Calculated properties

With r²SCAN+rVV10, we obtain for the etch step (*Ge)SiF3 → *GeF + SiF2(g) (SiF2 leaving; once the site has reacted with 2 F2; Ge in place of three of the site's Si neighbours) on F-terminated Si(100)-(2×1), one F per dimer atom (1.18 nm² cell) (remark: the saddle may be that of another motion) a zero-point correction to the activation barrier of -0.08 eV.
With r²SCAN+rVV10, we obtain for the reaction O-SiH3* + O3 → O-SiH2(OOOH)* (oxidant's insertion; following O-H* + SiH3(NiPr2) → O-SiH3* + HNiPr2; the grafted Si is bonded to one O of the surface) on hydroxylated α-cristobalite SiO2(101) with 4.9 single silanols per nm² (1.63 nm² cell) a zero-point correction to the activation barrier (from the adsorbed state) of -0.10 eV, a zero-point correction to the transition-state energy (relative to the separated reactants) of -0.07 eV, a zero-point correction to the adsorption energy before reaction of 0.02 eV and a zero-point correction to the reaction energy (from the separated reactants to the product) of 0.20 eV.